We ran harmonic transition-state theory on rev-vdW-DF2 on the reaction Ni(dmap)2* + O* → Ni(CH3N(CH3)CH2C(CH3)O)(dmap)* + OH* on Ni(111) (dmap: 1-dimethylamino-2-propoxide) (remark: this method missed its lab check on barriers) and found that its log10(k_f/s⁻¹) at 200 °C, per site at unit coverages is 1.0, its log10(k_f/s⁻¹) at 300 °C, per site at unit coverages is 3.3, its log10(k_f/s⁻¹) at 400 °C, per site at unit coverages is 4.9 and its log10 of the reverse rate constant in s⁻¹ at 300 °C, per site at unit coverages is 3.4.